DFT results

We ran DFT (r2SCAN) on Pd2AuGe4 [R-3m] and found that its unscreened plasma energy of free electrons is 6.29 eV, its least unscreened plasma energy over polarisations is 5.57 eV, its lowest plasmon is 16.41 eV, its plasmonic quality −ε1/ε2 at 633 nm is 0.28, its sunlight absorbed by an opaque piece is 30 % and its daylight through a 10 nm film is 18 %.
When BaLaCl₄ [C2/c] is calculated with r2SCAN+rVV10, the unscreened plasma energy of free electrons is 1.75 eV, the least unscreened plasma energy over polarisations is 0.10 eV, the lowest plasmon is 1.26 eV, the interband onset is 0.36 eV, the width of clear window above plasmon is 0.31 eV and the sunlight absorbed by an opaque piece is 81 %.
When Ta₄Al₅ [I4/mmm] is calculated with DFT (r2SCAN), the unscreened plasma energy of free electrons is 4.12 eV, the least unscreened plasma energy over polarisations is 3.47 eV, the lowest plasmon is 19.18 eV, the sunlight absorbed by an opaque piece is 42 %, the daylight through a 10 nm film is 26 % and the width of hyperbolic range is 0.00 eV.
When Ca2Cu5Zn5 [Pmmm] is calculated with DFT (r2SCAN), the unscreened plasma energy of free electrons is 6.64 eV, the least unscreened plasma energy over polarisations is 5.63 eV, the lowest plasmon is 11.57 eV, the plasmonic quality −ε1/ε2 at 633 nm is 2.3, the sunlight absorbed by an opaque piece is 22 % and the daylight through a 10 nm film is 47 %.
We ran DFT (r2SCAN) on Sr2Pt3Zn4Ga [P-4m2] and found that its unscreened plasma energy of free electrons is 4.74 eV, its least unscreened plasma energy over polarisations is 3.87 eV, its lowest plasmon is 11.57 eV, its plasmonic quality −ε1/ε2 at 633 nm is 0.64, its sunlight absorbed by an opaque piece is 33 % and its daylight through a 10 nm film is 31 %.
We ran DFT (r2SCAN) on Sc4MgZnAl2 [R-3m] and found that its unscreened plasma energy of free electrons is 3.02 eV, its least unscreened plasma energy over polarisations is 2.92 eV, its lowest plasmon is 13.60 eV, its plasmonic quality −ε1/ε2 at 633 nm is 0.09, its sunlight absorbed by an opaque piece is 45 % and its daylight through a 10 nm film is 22 %.
When AuZrTe₂ [Amm2] is calculated with r2SCAN+rVV10, the unscreened plasma energy of free electrons is 4.43 eV, the least unscreened plasma energy over polarisations is 1.44 eV, the lowest plasmon is 16.67 eV, the sunlight absorbed by an opaque piece is 50 %, the daylight through a 10 nm film is 33 % and the width of hyperbolic range is 0.55 eV.
We ran DFT (r2SCAN) on Ti4C3N [R-3m] and found that its unscreened plasma energy of free electrons is 4.42 eV, its least unscreened plasma energy over polarisations is 3.50 eV, its lowest plasmon is 12.18 eV, its sunlight absorbed by an opaque piece is 52 %, its daylight through a 10 nm film is 30 % and its width of hyperbolic range is 0.00 eV.